Crystal; Space group; System; Theory; Remark; Result
CaCl2 (calcium chloride); #136; (110) face, Cl-terminated, with Ca2Cl2 beneath; r²SCAN+rVV10; -; "filled surface-state level above Ev 0.47 eV; isotropic surface stress f (tensile positive) 0.2 N/m"
Yb2Zn3Ge3; C2/m; (100) surface, ending in YbZn over Zn; r2SCAN; -; work function 4.05 eV
CuPt-ordered InGaP2; R3m; interstitial Ga; r²SCAN with HSE06 band edges; further charges may be stable; "triple donor level (2+/3+) above Ev 0.40 eV; triple donor level (2+/3+) below Ec 1.09 eV; double donor level (+/2+) above Ev 0.58 eV; double donor level (+/2+) below Ec 0.91 eV; donor level (0/+) above Ev 1.47 eV; donor ionization energy (0/+) 0.01 eV"
Ca2ScSbO6; P21/c; F on O's site, site 4e at 0.16 0.03 0.26, in the growth that favours it most; r²SCAN with HSE06 band edges; -; "defect formation energy at the valence band maximum (q = +1) -2.29 eV; defect formation energy at the valence band maximum (q = 0) 2.31 eV; defect formation energy at the valence band maximum (q = -1) 6.34 eV"